gaseous CrO2H(NMe2)⁻, doublet, anion of: (dimethylamido)hydridodioxochromium | ωB97X-D3(BJ) | Hirshfeld Nα − Nβ for the terminal H on the central Cr: 0.00 | Hirshfeld spin population on the dimethylamido ligand: 0.07